DFT results

rev-vdW-DF2 predicts that one W atom replacing one Si atom 0.5 Å under the Si-terminated (112) face of MoSi2 in its tetragonal form (remark: metastable, as a structure with a displaced host atom lies lower) has a perpendicular height of tungsten measured from the outermost atoms of the clean surface of -0.59 Å, a W off-centering distance of 0.64 Å, a nearest W–Si separation of 2.43 Å, a nearest W–Mo separation of 2.55 Å, a Bader effective charge of W of 0.10 e and a maximum host-atom displacement Δr_max of 0.70 Å. rev-vdW-DF2 gives W-doped stepped Ru(10-15) (one dopant atom on the Ru site 3.9 Å below the surface) a perpendicular height of tungsten measured from the outermost atoms of the clean surface of -3.86 Å, a W off-centering distance of 0.03 Å, a nearest W–Ru separation of 2.66 Å, a Bader effective charge of W of 0.82 e and a maximum host-atom displacement Δr_max of 0.04 Å. rev-vdW-DF2 gives a single W-for-Ir substitution 3.5 Å under the terminating Si plane of IrSi(011) (indexed with b < a < c) a perpendicular height of tungsten measured from the outermost atoms of the clean surface of -3.35 Å, a W off-centering distance of 0.17 Å, a nearest W–Si separation of 2.52 Å, a nearest W–Ir separation of 2.67 Å, a Bader effective charge of W of 0.61 e and a maximum host-atom displacement Δr_max of 0.26 Å. rev-vdW-DF2 gives a single W dopant replacing a host atom 4.1 Å under the Cu(111) surface a perpendicular height of tungsten measured from the outermost atoms of the clean surface of -4.09 Å, a W off-centering distance of 0.06 Å, a nearest W–Cu separation of 2.57 Å, a Bader effective charge of W of 0.51 e and a maximum host-atom displacement Δr_max of 0.09 Å. rev-vdW-DF2 gives substitutional W at a top-layer Si site of the Si-terminated PtSi(011) surface (cell edges b₀ < a₀ < c₀, W sits off the site in the optimized structure) a perpendicular height of tungsten measured from the outermost atoms of the clean surface of -1.54 Å, a W off-centering distance of 1.63 Å, a nearest W–Si separation of 2.44 Å, a nearest W–Pt separation of 2.57 Å, a Bader effective charge of W of 0.66 e and a maximum host-atom displacement Δr_max of 0.99 Å. rev-vdW-DF2 gives one W-for-Si substitution 0.6 Å deep in C54-type TiSi2(111) with Si termination (a < b < c setting) (remark: the clean surface is partly reconstructed) a perpendicular height of tungsten measured from the outermost atoms of the clean surface of -1.30 Å, a W off-centering distance of 0.69 Å, a nearest W–Si separation of 2.46 Å, a nearest W–Ti separation of 2.57 Å, a Bader effective charge of W of -0.62 e and a maximum host-atom displacement Δr_max of 0.27 Å. rev-vdW-DF2 gives W in place of one Ni atom 3.3 Å below the Ni/Si-terminated NiSi(010) surface (axes b < a < c) a perpendicular height of tungsten measured from the outermost atoms of the clean surface of -3.23 Å, a W off-centering distance of 0.22 Å, a nearest W–Si separation of 2.39 Å, a nearest W–Ni separation of 2.69 Å, a Bader effective charge of W of 0.05 e and a maximum host-atom displacement Δr_max of 0.24 Å. rev-vdW-DF2 gives substitutional W at the Al site 4.4 Å below the Al/Ir-terminated IrAl(110) surface a perpendicular height of tungsten measured from the outermost atoms of the clean surface of -4.29 Å, a W off-centering distance of 0.10 Å, a nearest W–Ir separation of 2.54 Å, a nearest W–Al separation of 3.01 Å, a Bader effective charge of W of 1.15 e and a maximum host-atom displacement Δr_max of 0.16 Å. rev-vdW-DF2 gives W in place of one Ru atom 4.3 Å below the Al-terminated RuAl(100) surface a perpendicular height of tungsten measured from the outermost atoms of the clean surface of -4.45 Å, a W off-centering distance of 0.15 Å, a nearest W–Ru separation of 2.55 Å, a nearest W–Al separation of 2.68 Å, a Bader effective charge of W of -0.39 e and a maximum host-atom displacement Δr_max of 0.27 Å. rev-vdW-DF2 predicts that W_Ir in the outermost atomic layer of Ir(100) (remark: the real surface reconstructs, unlike this one) has a perpendicular height of tungsten measured from the outermost atoms of the clean surface of 0.02 Å, a W off-centering distance of 0.02 Å, a nearest W–Ir separation of 2.63 Å, a Bader effective charge of W of 1.02 e and a maximum host-atom displacement Δr_max of 0.04 Å. rev-vdW-DF2 predicts that W_Si in δ-Ni2Si(100) (Ni termination, depth 0.6 Å) (indexed with b < a < c) has a perpendicular height of tungsten measured from the outermost atoms of the clean surface of -1.14 Å, a W off-centering distance of 0.53 Å, a nearest W–Ni separation of 2.39 Å, a nearest W–Si separation of 2.90 Å, a Bader effective charge of W of 0.70 e and a maximum host-atom displacement Δr_max of 0.20 Å. rev-vdW-DF2 gives W in place of one Rh atom 2.2 Å below the stepped Rh(211) surface a perpendicular height of tungsten measured from the outermost atoms of the clean surface of -2.15 Å, a W off-centering distance of 0.09 Å, a nearest W–Rh separation of 2.56 Å, a Bader effective charge of W of 1.11 e and a maximum host-atom displacement Δr_max of 0.04 Å. rev-vdW-DF2 gives W in place of one Pd atom in the top plane of the Pd(100) surface a perpendicular height of tungsten measured from the outermost atoms of the clean surface of -0.27 Å, a W off-centering distance of 0.27 Å, a nearest W–Pd separation of 2.57 Å, a Bader effective charge of W of 1.11 e and a maximum host-atom displacement Δr_max of 0.25 Å. rev-vdW-DF2 predicts that a single W-for-Sc substitution 0.2 Å under the mixed Al–Sc termination of Al3Sc(111) has a perpendicular height of tungsten measured from the outermost atoms of the clean surface of -0.55 Å, a W off-centering distance of 0.31 Å, a nearest W–Al separation of 2.62 Å, a Bader effective charge of W of -2.08 e and a maximum host-atom displacement Δr_max of 0.10 Å. rev-vdW-DF2 gives a single W-for-Si substitution 0.4 Å under the terminating Sc plane of ScSi(010) (axes c < a < b) a perpendicular height of tungsten measured from the outermost atoms of the clean surface of -0.26 Å, a W off-centering distance of 0.13 Å, a nearest W–Si separation of 2.53 Å, a nearest W–Sc separation of 2.67 Å, a Bader effective charge of W of -1.45 e and a maximum host-atom displacement Δr_max of 0.09 Å. rev-vdW-DF2 predicts that W in place of one Si atom 2.1 Å below the Ru/Si-terminated CsCl-type RuSi(110) surface has a perpendicular height of tungsten measured from the outermost atoms of the clean surface of -2.00 Å, a W off-centering distance of 0.11 Å, a nearest W–Ru separation of 2.47 Å, a nearest W–Si separation of 2.89 Å, a Bader effective charge of W of 0.98 e and a maximum host-atom displacement Δr_max of 0.13 Å.